First-principles data

Q: What does PET-OMat, on slabs that it relaxed and DFT didn't give for BaNiO2 in Cmcm?
A: The weighted surface energy of the Wulff shape (slabs relaxed by MLIP only) is 0.62 J m⁻², the area fraction of the dominant facet family in the Wulff shape (slabs relaxed by MLIP only) is 26 %, the Wulff shape flatness (slabs relaxed with an MLIP only) is 1.04, the Wulff shape elongation (slabs relaxed with an MLIP only) is 1.1 and the Wulff shape sphericity from slabs relaxed only with a machine-learned potential is 0.94.

Q: What does PET-OMat, on slabs that it relaxed and DFT didn't give for F<sub>6</sub>SbTl in R-3, no. 148?
A: The weighted surface energy of the Wulff shape (slabs relaxed by MLIP only) is 0.08 J m⁻², the area fraction of the dominant facet family in the Wulff shape (slabs relaxed by MLIP only) is 67 %, the Wulff shape flatness (slabs relaxed with an MLIP only) is 1, the Wulff shape elongation (slabs relaxed with an MLIP only) is 1.52 and the Wulff shape sphericity from slabs relaxed only with a machine-learned potential is 0.88.

Task: estimate the PET-OMat, on slabs that it relaxed and DFT didn't result for NbO<sub>6</sub>TiY in Cm, no. 8.
Answer: weighted surface energy of the Wulff shape (slabs relaxed by MLIP only) 0.85 J m⁻², area fraction of the dominant facet family in the Wulff shape (slabs relaxed by MLIP only) 30 %, Wulff shape flatness (slabs relaxed with an MLIP only) 1.04, Wulff shape elongation (slabs relaxed with an MLIP only) 1.51 and Wulff shape sphericity from slabs relaxed only with a machine-learned potential 0.89

Task: estimate the PET-OMat, on slabs that it relaxed and DFT didn't result for GeScSr in I4/mmm, no. 139.
Answer: weighted surface energy of the Wulff shape (slabs relaxed by MLIP only) 0.46 J m⁻², area fraction of the dominant facet family in the Wulff shape (slabs relaxed by MLIP only) 58 %, Wulff shape flatness (slabs relaxed with an MLIP only) 2.8, Wulff shape elongation (slabs relaxed with an MLIP only) 1 and Wulff shape sphericity from slabs relaxed only with a machine-learned potential 0.76

Task: estimate the PET-OMat, on slabs that it relaxed and DFT didn't result for SZr in P4/nmm, no. 129.
Answer: weighted surface energy of the Wulff shape (slabs relaxed by MLIP only) 0.33 J m⁻², area fraction of the dominant facet family in the Wulff shape (slabs relaxed by MLIP only) 63 %, Wulff shape flatness (slabs relaxed with an MLIP only) 3.35, Wulff shape elongation (slabs relaxed with an MLIP only) 1 and Wulff shape sphericity from slabs relaxed only with a machine-learned potential 0.68

Task: estimate the PET-OMat, on slabs that it relaxed and DFT didn't result for defect chalcopyrite Al<sub>2</sub>CdS<sub>4</sub> in I-4, no. 82.
Answer: weighted surface energy of the Wulff shape (slabs relaxed by MLIP only) 0.51 J m⁻², area fraction of the dominant facet family in the Wulff shape (slabs relaxed by MLIP only) 73 %, Wulff shape flatness (slabs relaxed with an MLIP only) 1, Wulff shape elongation (slabs relaxed with an MLIP only) 1.19 and Wulff shape sphericity from slabs relaxed only with a machine-learned potential 0.91

Task: estimate the PET-OMat, on slabs that it relaxed and DFT didn't result for N<sub>2</sub>SrU in R-3m, no. 166.
Answer: weighted surface energy of the Wulff shape (slabs relaxed by MLIP only) 0.56 J m⁻², area fraction of the dominant facet family in the Wulff shape (slabs relaxed by MLIP only) 61 %, Wulff shape flatness (slabs relaxed with an MLIP only) 1.43, Wulff shape elongation (slabs relaxed with an MLIP only) 1 and Wulff shape sphericity from slabs relaxed only with a machine-learned potential 0.86

Q: What does PET-OMat, on slabs that it relaxed and DFT didn't give for PtRhF5 in C2/c (face: (1 0 0))?
A: The weighted surface energy of the Wulff shape (slabs relaxed by MLIP only) is 0.61 J m⁻², the area fraction of the dominant facet family in the Wulff shape (slabs relaxed by MLIP only) is 26 %, the Wulff shape flatness (slabs relaxed with an MLIP only) is 1.32, the Wulff shape elongation (slabs relaxed with an MLIP only) is 1.37, the Wulff shape sphericity from slabs relaxed only with a machine-learned potential is 0.91 and the percentage of {100} faces in the equilibrium morphology by area, from slabs optimized solely with a machine-learning force field is 20 %.